Simulation summary

According to PET-MAD-S 1.6 (machine-learned potential), C4NbTa2Ti (P2/m) (+0.75% equibiaxial strain in (001)) has a strain-induced change in total energy of 1.665 meV/atom and a direction-averaged in-plane stress σ_ip (positive for tension) of 3.256 GPa.
At the PET-OMat-S (machine-learned potential) level, Rh2Ni3Al10 (P4/mmm) (+1.5% biaxial strain in the (001) plane) shows a strain-induced change in total energy of 4.436 meV/atom and a direction-averaged in-plane stress σ_ip (positive for tension) of 2.852 GPa.
At the EAM (force field) level, CoNiPt (P3m1) (+1.5% axial strain in the [11-20] direction) shows a strain-induced change in total energy of 1.273 meV/atom and a stress along the uniaxial loading direction (positive for tension) of 2.196 GPa.
At the MACE-MPA-0 (machine-learned potential) level, ordered Sn0.5Si0.5O2 (P2_1) (+3.6% axial strain in the [100] direction) shows a strain-induced change in total energy of 3.407 meV/atom and a stress along the uniaxial loading direction (positive for tension) of 2.003 GPa.
At the PBEsol level, Sr2HfTiO6 (P4/mmm) (+1.5% biaxial strain in the (110) plane) shows a strain-induced change in total energy of 6.518 meV/atom and a direction-averaged in-plane stress σ_ip (positive for tension) of 5.550 GPa.
At the PET-OMAD-S (machine-learned potential) level, CGe3PbSi3 (Pmm2) (-1% equibiaxial strain in (100)) shows a strain-induced change in total energy of 1.270 meV/atom and a direction-averaged in-plane stress σ_ip (positive for tension) of -1.047 GPa.
According to PBE, SiGe (Pmma) (+1.2% biaxial strain in the (100) plane) has a strain-induced change in total energy of 3.386 meV/atom and a direction-averaged in-plane stress σ_ip (positive for tension) of 2.023 GPa.
According to PBE, GaAlP2 (Cm) (-0.75% uniaxial strain along [010]) has a strain-induced change in total energy of 0.512 meV/atom and a stress along the uniaxial loading direction (positive for tension) of -0.977 GPa.
At the rigid-ion Morse (force field) level, Li2MgZrO4 (I-4m2) (+0.8% uniaxial strain along [001]) shows a strain-induced change in total energy of 0.172 meV/atom and a stress along the uniaxial loading direction (positive for tension) of 0.683 GPa.
At the PBE level, C2K2Pd (P-3m1) (-2.25% equibiaxial strain in (10-10)) shows a strain-induced change in total energy of 12.22 meV/atom and a direction-averaged in-plane stress σ_ip (positive for tension) of -3.230 GPa.
According to PBEsol, ordered Hf0.5Zr0.5O2 (Pc) (+0.5% equibiaxial strain in (010)) has a strain-induced change in total energy of 0.457 meV/atom and a direction-averaged in-plane stress σ_ip (positive for tension) of 1.267 GPa.
At the GFN1-xTB (tight binding) level, CNTi2 (Pmmn) (+0.8% axial strain in the [010] direction) shows a strain-induced change in total energy of 0.689 meV/atom and a stress along the uniaxial loading direction (positive for tension) of 2.592 GPa.